Simulation summary

HSE06+BSE predicts that GdVO4 (I41/amd) (remark: doubtful) has a binding energy of the first direct exciton of 1.352 eV and a refractive index at 589 nm including excitonic effects of 2.150.

rVV10 predicts that carbon dioxide (CO2) (P4_2/mnm, no. 136) (at a pressure of 2 GPa) has a calculated lowest direct bandgap of 6.952 eV.

AFQMC gives LiTlO (lithium thallium oxide) (Pmmn, no. 59) a cohesion energy of 3.506 eV/atom.

RS-DDH gives wurtzite-derived Mg2PN3 (+0.75% uniaxial strain parallel to [001]) an E_onset (α = 10 μm⁻¹) of 7.010 eV, a spectral reflectance at 589 nm of 9.872 %, a refractive index at 589 nm of 1.916, an imaginary part of the refractive index at 589 nm of 0.000, a refractive index at 193 nm of 2.328 and an imaginary part of the refractive index at 193 nm of 0.002.

PBEsol+DMFT gives ordered TaW0.8Mo0.2 (P4/mmm, no. 123) a maximum PM-phase persistent d-shell moment of 0.064 μB, a largest instantaneous d-shell magnetic moment of 1.728 μB and a m*/m_band of 1.012.

r2SCAN meta-GGA predicts that BaGa2PbO6 (R-3) (remark: doubtful) has a directionally averaged hole effective mass (harmonic mean) of 2.058 m_e.

r2SCAN meta-GGA gives InB3N3Sb (Cm, no. 8) a theoretical density of 3.918 g cm⁻³, a mean distance to the closest neighbouring atom of 1.727 Å, a lattice parameter a of 12.88 Å, a b lattice parameter of 2.584 Å, a lattice constant c of 10.05 Å and an angle β between the conventional lattice vectors a and c of 127.9 degrees.

DFT (PBEsol) predicts that ordered SnS0.4Se0.4Te0.2 (R3m, no. 160) (under biaxial strain of +1.6% in the (10-10) plane, other dimensions fixed) has an E_strain of 4.745 meV/atom and a mean in-plane stress (negative in compression) of 1.719 GPa.

DFT (PBEsol) predicts that Pu2Pt2Pb (P4/mbm) has an isotropic aggregate VS of 1.500 km s⁻¹ and a Debye temperature (elastic) of 179.2 K.

GFN1-xTB (tight binding) predicts that a sheet of NbMoS4 (niobium molybdenum sulfide) (strained +1% along both in-plane axes) has a D(E) averaged from about 0.2 eV below to about 0.2 eV above EF of 0.892 states/eV per atom, an E_strain of 2.175 meV/atom and an average in-plane stress (tensile positive) of 0.888 N/m.

DFT (PBEsol) gives WTaSiGe3 (C2, no. 5) a D(E) averaged from about 0.2 eV below to about 0.2 eV above EF of 0.468 states/eV per atom.

GAM gives PbSb2S4 (R-3m, no. 166) (remark: doubtful: it includes the strain energy of another functional's geometry) an E_f of -0.14 eV/atom.